Calculated properties

## sapphire (Al2O3), vanadium substitutional on Al, N↑ − N↓ equivalent to 2 μB at q = 0 and 3 μB at q = -1
r²SCAN results
remark: this method missed its lab check
(0/−) defect level above the top of the valence band: 4.35 eV
(0/−) defect level below the bottom of the conduction band: 2.80 eV

## GaAs, pair made of a vacancy on the Ga sublattice and a Be substitutional on Ga, total magnetic moment 3 μB for q = -1 and 2 μB for q = -2, metastable configuration at q = -1
DD-r2SCAN results
remark: the spin is unsure; the pair isn't bound at some charges
(−/2−) defect level above the top of the valence band: 0.38 eV
(−/2−) defect level below the bottom of the conduction band: 0.97 eV

## an extra Sc atom in amorphous Si2N2O, mean over cells' lowest sites
HSE06 on r2SCAN geometries results
remark: not checked against measurements; a learned potential made the glass; the guest binds to a flaw of the glass in some cells
(3+/+) defect level above the top of the valence band: 1.20 eV

## monoclinic HfO2 (space group P21/c), pair made of the F interstitial and a Ca substitutional on Hf, N↑ − N↓ equivalent to 0 μB at q = -1 and 1 μB at q = -2
r²SCAN results
remark: the same atoms are lower as another defect; it has rearranged away from the named sites; one charge is never the lowest (negative U); this method missed its lab check
(−/2−) defect level above the top of the valence band: 1.68 eV
(−/2−) defect level below the bottom of the conduction band: 2.91 eV